Computed values

BEEF-vdW predicts that A15 triniobium aluminide has a spin moment of Nb of 0.00 μB.
vdW-DF3-opt2 gives cubic Laves phase NbCo₂ a spin moment of Nb of 0.00 μB and a spin moment of Co of 0.00 μB.